DFT results

the gas-phase dissociative electron attachment e⁻ + Et2S2 → CH3CHSSCH2CH3⁻ + H, parent molecule: diethyl disulfide; CCSD(T)//ωB97X-D3(BJ) (remark: not checked against measurements); thermochemical threshold energy at 0 K: 2.34 eV
reaction YCl₂(NCO)(g) + e⁻ → YCl₂(g) + NCO⁻(g); ωB97M-V//ωB97X-D3(BJ) (remark: not checked against measurements); thermochemical threshold energy at 0 K: 1.85 eV
the gas-phase dissociative electron attachment e⁻ + InMe2(iBu) → InMe(iBu)⁻ + CH3; PBE0-D3(BJ)//ωB97X-D3(BJ) (remark: not checked against measurements); thermochemical threshold energy at 0 K: 1.38 eV
the gas-phase dissociative electron attachment e⁻ + GeCl3(NC4H8) → GeCl3⁻ + NC4H8, ligand: pyrrolidino; B2GP-PLYP-D3(BJ)//ωB97X-D3(BJ) (remark: not checked against measurements); thermochemical threshold energy at 0 K: -0.65 eV
gas-phase dissociative electron attachment e⁻ + TaF5(NHMe2) → TaF5⁻ + HNMe2; B2GP-PLYP-D3(BJ)//ωB97X-D3(BJ) (remark: not checked against measurements); thermochemical threshold energy at 0 K: 0.50 eV
gas-phase dissociative electron attachment e⁻ + PMe2(SMe) → PMe(SMe)⁻ + CH3; B2GP-PLYP-D3(BJ)//ωB97X-D3(BJ) (remark: not checked against measurements); thermochemical threshold energy at 0 K: 1.78 eV
gas-phase dissociative ionization e⁻ + BMe2(OCH2CF3) → BMe(OCH2CF3)⁺ + CH3 + 2 e⁻; r²SCAN-D4//ωB97X-D3(BJ) (remark: not checked against measurements); thermochemical threshold energy at 0 K: 10.33 eV
electron-attachment-induced fragmentation of vapor-phase TaH₂F₂ into TaHF₂⁻ and neutral H; CCSD(T)//ωB97X-D3(BJ) (remark: not checked against measurements); thermochemical threshold energy at 0 K: 2.08 eV
gas-phase ion-pair formation e⁻ + Sn(OMe)3 → Sn(OMe)2⁻ + OCH3⁺ (rearranged) + e⁻; B2GP-PLYP-D3(BJ)//ωB97X-D3(BJ) (remark: not checked against measurements); thermochemical threshold energy at 0 K: 7.71 eV
RuI(CO) + I⁺ + 2e⁻ channel in the electron ionization of gas-phase RuI₂(CO); PBE0-D3(BJ)//ωB97X-D3(BJ) (remark: not checked against measurements; includes a large, rough spin-orbit shift; a ground state's spin is unsure); thermochemical threshold energy at 0 K: 12.88 eV
SeH + Br⁺ + 2e⁻ channel in the electron ionization of gas-phase SeHBr; PBE0-D3(BJ)//ωB97X-D3(BJ) (remark: not checked against measurements); thermochemical threshold energy at 0 K: 13.91 eV
gas-phase ion-pair dissociation e⁻ + FeH₂(CO)₄ → FeH(CO)₄⁺ + H⁻ + e⁻; r²SCAN-D4//ωB97X-D3(BJ) (remark: not checked against measurements; the double hybrid and the other functionals disagree); thermochemical threshold energy at 0 K: 10.50 eV
gas-phase electron-impact dissociative ionization RuBr₂(CO)₄ + e⁻ → CO⁺ + RuBr₂(CO)₃ + 2e⁻; ωB97M-V//ωB97X-D3(BJ) (remark: not checked against measurements); thermochemical threshold energy at 0 K: 15.48 eV
the gas-phase dissociative electron attachment e⁻ + SnF4(SMe2) → SnF3(SMe2) + F⁻; r²SCAN-D4//ωB97X-D3(BJ) (remark: not checked against measurements); thermochemical threshold energy at 0 K: 1.33 eV
gas-phase ion-pair formation e⁻ + ZrCpF3 → ZrF3⁺ + Cp⁻ + e⁻; PBE0-D3(BJ)//ωB97X-D3(BJ) (remark: not checked against measurements); thermochemical threshold energy at 0 K: 10.27 eV
the gas-phase ion-pair formation e⁻ + GaH3(OH2) → GaH3⁻ + H2O⁺ + e⁻; r²SCAN-D4//ωB97X-D3(BJ) (remark: not checked against measurements); thermochemical threshold energy at 0 K: 12.42 eV
gas-phase dissociative ionization e⁻ + tfac → CH3C(O)CHCO⁺ + CF3 + 2 e⁻, parent molecule: the neutral radical of the trifluoroacetylacetonato ligand; B2GP-PLYP-D3(BJ)//ωB97X-D3(BJ) (remark: not checked against measurements); thermochemical threshold energy at 0 K: 10.52 eV
the gas-phase dissociative electron attachment e⁻ + Co(CO)2(NO)(OH2) → Co(CO)2(NO)⁻ + H2O; r²SCAN-D4//ωB97X-D3(BJ) (remark: not checked against measurements); thermochemical threshold energy at 0 K: -1.44 eV
the gas-phase dissociative electron attachment e⁻ + TeI2 → TeI + I⁻; r²SCAN-D4//ωB97X-D3(BJ) (remark: not checked against measurements); thermochemical threshold energy at 0 K: -1.50 eV
the gas-phase dissociative ionization e⁻ + ZnCl(OiPr) → ZnCl⁺ + OiPr + 2 e⁻; ωB97M-V//ωB97X-D3(BJ) (remark: not checked against measurements); thermochemical threshold energy at 0 K: 12.45 eV
gas-phase dissociative electron attachment e⁻ + MoCpF → MoF + Cp⁻; r²SCAN-D4//ωB97X-D3(BJ) (remark: not checked against measurements); thermochemical threshold energy at 0 K: 2.06 eV
reaction (CF₃)₂CHOH(g) + e⁻ → CF₃CHCF₃(g) + OH⁻(g), parent molecule: hexafluoroisopropanol; PBE0-D3(BJ)//ωB97X-D3(BJ) (remark: not checked against measurements); thermochemical threshold energy at 0 K: 2.33 eV
gas-phase dissociative electron attachment e⁻ + HfCl3(NHtBu) → HfCl3⁻ + NHtBu; B2GP-PLYP-D3(BJ)//ωB97X-D3(BJ) (remark: not checked against measurements); thermochemical threshold energy at 0 K: 3.33 eV
gas-phase ion-pair formation e⁻ + SiHMe2Cl → SiHMe2⁺ + Cl⁻ + e⁻; CCSD(T)//ωB97X-D3(BJ) (remark: not checked against measurements); thermochemical threshold energy at 0 K: 8.15 eV